Simulation summary

* AcNiSi3 in No. 107: r²SCAN imaginary dielectric function ε2 (interband only) at 3 eV 20, imaginary dielectric function ε2 (interband only) at 5 eV 11
* Y3As2Se in Immm: r²SCAN imaginary dielectric function ε2 (interband only) at 3 eV 8.0, imaginary dielectric function ε2 (interband only) at 5 eV 8.9
* NiSn2 in No. 2: r²SCAN imaginary dielectric function ε2 (interband only) at 0.5 eV 78, imaginary dielectric function ε2 (interband only) at 0.75 eV 57, imaginary dielectric function ε2 (interband only) at 1 eV 44, imaginary dielectric function ε2 (interband only) at 1.25 eV 40, imaginary dielectric function ε2 (interband only) at 1.5 eV 35, imaginary dielectric function ε2 (interband only) at 2 eV 22
* Sc6Ga2CO in No. 123: r²SCAN imaginary dielectric function ε2 (interband only) at 3 eV 13, imaginary dielectric function ε2 (interband only) at 5 eV 9.3
* Ca2Mg2In2N in No. 141: r²SCAN imaginary dielectric function ε2 (interband only) at 3 eV 15, imaginary dielectric function ε2 (interband only) at 5 eV 3.7
* Ti6Bi2As in No. 189: r²SCAN imaginary dielectric function ε2 (interband only) at 0.5 eV 59, imaginary dielectric function ε2 (interband only) at 0.75 eV 40, imaginary dielectric function ε2 (interband only) at 1 eV 34, imaginary dielectric function ε2 (interband only) at 1.25 eV 36, imaginary dielectric function ε2 (interband only) at 1.5 eV 36, imaginary dielectric function ε2 (interband only) at 2 eV 16
* MgIn3Ga4 in No. 12: r²SCAN imaginary dielectric function ε2 (interband only) at 0.5 eV 161, imaginary dielectric function ε2 (interband only) at 0.75 eV 112, imaginary dielectric function ε2 (interband only) at 1 eV 85, imaginary dielectric function ε2 (interband only) at 1.25 eV 55, imaginary dielectric function ε2 (interband only) at 1.5 eV 39, imaginary dielectric function ε2 (interband only) at 2 eV 25
* Ca4BiAsN in No. 107: r²SCAN+rVV10 imaginary dielectric function ε2 (interband only) at 0.5 eV 21, imaginary dielectric function ε2 (interband only) at 0.75 eV 12, imaginary dielectric function ε2 (interband only) at 1 eV 8.0, imaginary dielectric function ε2 (interband only) at 1.25 eV 6.0, imaginary dielectric function ε2 (interband only) at 1.5 eV 3.7, imaginary dielectric function ε2 (interband only) at 2 eV 0.27
* HfNi3 in No. 166: r²SCAN imaginary dielectric function ε2 (interband only) at 3 eV 20, imaginary dielectric function ε2 (interband only) at 5 eV 9.3
* Mg3Cu2Ga3 in Cmcm: r²SCAN imaginary dielectric function ε2 (interband only) at 0.5 eV 132, imaginary dielectric function ε2 (interband only) at 0.75 eV 86, imaginary dielectric function ε2 (interband only) at 1 eV 51, imaginary dielectric function ε2 (interband only) at 1.25 eV 39, imaginary dielectric function ε2 (interband only) at 1.5 eV 28, imaginary dielectric function ε2 (interband only) at 2 eV 20
* CaAg4Ga2 in R-3m: r²SCAN imaginary dielectric function ε2 (interband only) at 3 eV 3.2, imaginary dielectric function ε2 (interband only) at 5 eV 5.4
* ZrRhSi in No. 189: r²SCAN imaginary dielectric function ε2 (interband only) at 3 eV 18, imaginary dielectric function ε2 (interband only) at 5 eV 9.6